Calculated properties

When migration of the Mg_Zn–Va_Zn pair in wurtzite ZnO (2- charge state) is calculated with r²SCAN (remark: this method missed its lab check), the migration energy barrier Em within the (0 0 1) plane is 1.00 eV. When a F_O center in Ag2 Bi1 O3 in Pnn2 (Wyckoff position 4c at (0.11, 0.71, 0.51), chemical potentials set by the host's decomposition phases) is calculated with r²SCAN with HSE06 band edges (remark: further charges may be stable), the formation energy (charge +1, Fermi level at VBM) is -0.10 eV and the formation energy (charge -1, Fermi level at VBM) is 1.40 eV. When Cu2 Mg1 S2 Se2 Si1(0 0 1) in C2 (top layer a half layer of Mg, then Se) is calculated with r²SCAN, the isotropic part of the surface stress tensor (positive for tension) is 1.1 N/m. When a Va_Ag center in Ag2 Al1 B1 Se4 in I4̄ (2c site (0, 0.5, 0.25), most favorable growth conditions for this defect) is calculated with r²SCAN with HSE06 band edges, the formation energy (charge 0, Fermi level at VBM) is 0.87 eV and the formation energy (charge -1, Fermi level at VBM) is 0.99 eV. When a Va_Se center in S1 Se2 Zn3 in Cc (at (0.38, 0.25, 0.63), Wyckoff 4a) is calculated with HSE06 (remark: further charges may be stable), the (+2/0) CTL above the VBM is 1.49 eV and the (+2/0) CTL below the CBM is 1.19 eV. When a F_Se center in ordered MgTe₀.₅Se₀.₅ in I4̄2d is calculated with r²SCAN+rVV10 with HSE06 band edges, the PL FWHM (300 K, hole capture, initial charge 0) is 0.61 eV. When the (110) surface of Mg3GeN in Pm-3m (ending in half a plane of Mg over MgGeN) is calculated with r²SCAN, the isotropic part of the surface stress tensor (positive for tension) is 0.0 N/m. We ran r²SCAN+rVV10 with HSE06 band edges on Cr on Cu's site in CuGa3As2Te2 in P-4m2 (in the growth that favours it most) and found that its formation energy (charge 0, Fermi level at VBM) is 1.17 eV. When As14 Ba3(0 1 0) in P2₁/c (top layer a half layer of BaAs₂, then As, As, As, Ba, As, 2 As, 2 As, As, Ba, As, As, As and BaAs₂, from the bulk band edges) is calculated with r²SCAN+rVV10, the IP is 3.90 eV. When NiAs-type MnSb(101̄0) (top layer Sb, then 2 Mn) is calculated with r²SCAN, the surface energy γ is 0.77 J/m². When a random solid solution of Gd₂Ti₀.₂₅Sn₁.₇₅O₇ in Fd3̄m is calculated with r²SCAN, the average Ti–O bond length is 1.98 Å and the average Sn–O bond length is 2.06 Å. When diffusion of interstitial K in β-Si₃N₄ (1+ charge state) is calculated with HSE06 (remark: this method missed its lab check), the Em along [0 0 1] is 0.09 eV. We ran r²SCAN on a Va_O⁰ center in Al4 Ba1 O7 in Pnma (4c site (0.34, 0.25, 0.71), under O-rich conditions) and found that its formation enthalpy is 6.15 eV. When a random solid solution of Ni₂Si₀.₇₅Fe₀.₂₅O₄ in Fd3̄m is calculated with r²SCAN+U, the mean abs. μ_spin in Ni spheres is 1.61 μB, the mean abs. μ_spin in Fe spheres is 3.71 μB and the mean abs. μ_spin in O spheres is 0.10 μB. We ran r²SCAN+rVV10 with HSE06 band edges on a Va_Se center in Ge1 K2 Se3 in P1̄ (2i site at (0.37, 0.81, 0.92)) (remark: further charges may be stable) and found that its E_ZPL (electron capture, initial charge +1) is 2.01 eV, its relaxation energy for electron capture in charge state +1 is 0.76 eV, its mean energy of the phonons coupled to electron capture by a center of charge +1 is 24 meV, its lower bound to the Huang-Rhys S factor for electron capture at a centre in charge state +1 is 31.7, its classical barrier for electron capture by multiphonon emission at a center of charge +1 is 0.51 eV and its vertical emission energy for radiative electron capture by the +1 state is 1.25 eV. When a random solid solution of HgₓGe₁₋ₓTe (x = 0.867) in F4̄3m is calculated with r²SCAN+rVV10 (remark: The cell didn't keep the structure that is given, since its atoms lie 0.42 Å (rms) from their sites and it was strained by 5%, so its values are those of a distorted form), the average length of the mercury–tellurium bonds in this structure is 2.85 Å and the average length of the germanium–tellurium bonds in this structure is 2.83 Å. We ran HSE06 on the (20-1) surface of CsTh2(PO4)3 in C2/c (ending in O over O and O, from the bulk band edges) and found that its electron affinity is 1.13 eV. When a Va_N center in Ga2 In1 N3 in Cmc2₁ (at (0, 0.19, 0.59), Wyckoff 4a) is calculated with r²SCAN with HSE06 band edges, the E_ZPL (electron capture, initial charge +2) is 1.89 eV, the relaxation energy for electron capture in charge state +2 is 0.63 eV, the mean energy of the phonons coupled to electron capture by a center of charge +2 is 34 meV, the lower bound to the Huang-Rhys S factor for electron capture at a centre in charge state +2 is 18.3, the classical barrier for electron capture by multiphonon emission at a center of charge +2 is 0.64 eV and the vertical emission energy for radiative electron capture by the +2 state is 1.26 eV. We ran r²SCAN on Ba3 O7 Ru1 Zr1(1 0 1) in I4mm (top layer a half layer of Ba, then O and RuO) and found that its work function Φ is 3.36 eV. When a Mg_Y center in As1 O1 Y1 Zn1 in P4/nmm (at the chemical potential limit most favorable to the defect) is calculated with r²SCAN with HSE06 band edges, the formation energy (charge 0, Fermi level at VBM) is 1.51 eV and the formation energy (charge -1, Fermi level at VBM) is 1.52 eV. When a Va_Al⁰ center in ordered FeGa₀.₂₅Al₀.₇₅ in Pmmm (Wyckoff 2s, x = 0.5, y = 0, z = 0.25, aluminum-rich growth conditions) is calculated with r²SCAN, the formation energy before relaxation is 2.25 eV and the total moment difference (final − initial) is 0.0 μB. When an Al_Zn center in As2 O4 Zn1 in P2₁/c is calculated with r²SCAN+rVV10 with HSE06 band edges, the (+1/0) CTL above the VBM is 3.54 eV and the (+1/0) CTL below the CBM is 1.31 eV. When a self-localized electron in C₆H₅Cl₂NaO₄S in P2₁/c is calculated with r²SCAN+rVV10, the polaron self-trapping energy is 0.39 eV, the energy level below the conduction band minimum is 0.94 eV, the strain energy of the distorted lattice is 0.55 eV and the activation energy for hopping is 0.09 eV. When a Mg_Cu center in 2H-CuAlO₂ (at the chemical potential limit most favorable to the defect) is calculated with r²SCAN with HSE06 band edges, the midgap formation energy is 3.05 eV. When B2 F1 Li6 O6 Rb1(0 3 1) in Pnma (top layer 0.5 F (out of Li₂B₂O₂F), then a half layer of Rb, 0.5 Li (out of 2 Li), 1.5 Li (out of 2 Li), a half layer of Rb, O, LiO, O, Li₂B₂O₂F₀.₅ (out of Li₂B₂O₂F) and LiO, from the bulk band edges) is calculated with HSE06, the electron affinity is -0.13 eV. When a Va_Sb⁰ center in Ba4 K1 O1 Sb3 in I4/mcm (8h position, fractional coordinates 0.38, 0.88, 0, under antimony-rich conditions) is calculated with r²SCAN+rVV10, the formation energy before relaxation is 2.65 eV. We ran r²SCAN on a Va_H⁰ center in K₂Ru(SO₄)₂·6H₂O in P2₁/c (lattice site 4e, (x, y, z) = (0.35, 0.56, 0.41), at the H-rich chemical potential) and found that its formation enthalpy is 0.54 eV. When Nd1 Rh3 Si2(1 0 1) in Imma (top layer Rh, then 2 Si and, on the other side, top layer 2 Si, then NdRh₂) is calculated with r²SCAN, the surface energy γ̄ (mean of top and bottom surfaces) is 1.82 J/m² and the directionally averaged mean tensile surface stress f is 1.8 N/m. When a Mg_Li center in Ho1 Li3 Sb2 in P3̄m1 (Wyckoff position 2d (1/3, 2/3, 0.15), most favorable growth conditions for the defect) is calculated with r²SCAN with HSE06 band edges, the formation energy (charge +1, Fermi level at VBM) is 0.34 eV and the formation energy (charge 0, Fermi level at VBM) is 0.47 eV. When diffusion of interstitial Na in ordered zincblende Si₀.₅Ge₀.₅ (1+ charge state) is calculated with HSE06, the activation energy for 3D migration is 1.09 eV. We ran r²SCAN on the (100) surface of Sm2OS2 in P21/c (ending in S over Sm, from the bulk band edges) (remark: 4f levels left out) and found that its electron affinity is 2.39 eV. We ran r²SCAN on the (10-1) surface of Mg5CrS6 in C2/m (ending in S over Mg5CrS4, from the bulk band edges) and found that its IP is 3.43 eV.